First-principles data

compound; space group; case; method; e²qQ/h of ⁷³Ge [MHz]; Voronoi spin population of the atom [electrons]
rutile GeO2; P42/mnm; Ag on Ge's site, charge -1, spin 1, about D2h symmetry, nucleus: Ge with 6 O at 1.82 to 1.92 Å, 3.46 Å from the atom with the most spin, mean of 4 alike; PBEsol on HSE06 geometries; 27.9; 0.004